Calculated properties

[PBEsol] TiVNi8 (space group Pmmm): density of states within about 0.2 eV of the Fermi level = 1.384 states/eV per atom
[PET-OMat-S (machine-learned potential)] YSc2Ga2N5 (space group I4/mmm): lowest optical phonon at the zone centre (negative if imaginary) = -163.5 cm⁻¹